First-principles data

With HSEsol, we obtain for a (010) film of Mn2Rh3Ge (about 13 Å thick (on the ordered crystal's own axes)) a WF of 4.6 eV.
Calculations on Zr$_{2}$B (11$\bar{2}$0) [R3m] (7.9 Å film) with DFT (r2SCAN) (remark: doubtful: the cells may differ in a second way, such as a distortion that only some of them made, so their differences needn't come from the stated change) yield a WF of 3.2 eV.
With HSEsol, we obtain for Ca$_{2}$MgAg$_{3}$ (10$\bar{1}$0) [P$\bar{3}$m1] (8.7 Å film) a WF of 3.2 eV.
Calculations on the (110) surface of Nb3Cr [Fm-3m] (4.5 Å film) with DFT (r2SCAN) yield a WF of 4.4 eV.
Calculations on the (010) surface of HfZr2Ti2N5 [Immm] (8.9 Å film) with SCAN+rVV10 yield a WF of 2.4 eV.
Calculations on a 2D sheet of Zr$_{2}$TiSnTe$_{8}$ [P2/m] (1 layer) with DFT (r2SCAN) yield a WF of 5.3 eV.
Calculations on a 2D sheet of In$_{2}$Sb$_{2}$S$_{3}$Te$_{3}$ [Pm] (1 layer) with MGGAC (remark: doubtful) yield a WF of 5.5 eV.
With hybrid DFT (HSE06), we obtain for In$_{3}$BiTe$_{4}$ (100) [I4/mmm] (15.6 Å film) a WF of 4.3 eV.